Computed values

Calculations on CuPtRhNb (No. 119) with GGA-PBEsol yield a C13 of 206.3 GPa, a C33 of 367.3 GPa, a C44 of 121.2 GPa, a polarization-averaged intraband plasma energy of 5.171 eV, a basal-plane Drude plasma energy ħω_p of 4.684 eV and an unscreened plasma frequency along c of 6.028 eV.
Calculations on Al4AgMg (No. 12) (+1.6% equibiaxial strain in (001)) with mBEEF yield a V/N of 17.0 Å3/atom.